First-principles data

[DFT (r2SCAN)] MnRhP₂ (Pmc2₁, orthorhombic): Fermi-level DOS projected onto Mn 3d orbitals (per eV per Mn atom) = 0.68, Fermi-level DOS projected onto Rh 4d orbitals (per eV per Rh atom) = 0.37, Fermi-level DOS projected onto P 3p orbitals (per eV per P atom) = 0.17
[DFT (r2SCAN)] Ba₃Au₈ (Immm, orthorhombic): Fermi-level DOS projected onto Ba 5d orbitals (per eV per Ba atom) = 0.34, Fermi-level DOS projected onto Au 5d orbitals (per eV per Au atom) = 0.051
[DFT (r2SCAN)] Nb₄C₃As (P6₃/mmc, hexagonal): Fermi-level DOS projected onto Nb 4d orbitals (per eV per Nb atom) = 0.38, Fermi-level DOS projected onto C 2p orbitals (per eV per C atom) = 0.061, Fermi-level DOS projected onto As 4s orbitals (per eV per As atom) = 0.004, Fermi-level DOS projected onto As 4p orbitals (per eV per As atom) = 0.12
[DFT (r2SCAN)] CaCoC (P2₁/c, monoclinic): Fermi-level DOS projected onto Ca 3d orbitals (per eV per Ca atom) = 0.11, Fermi-level DOS projected onto Co 3d orbitals (per eV per Co atom) = 0.19, Fermi-level DOS projected onto C 2p orbitals (per eV per C atom) = 0.065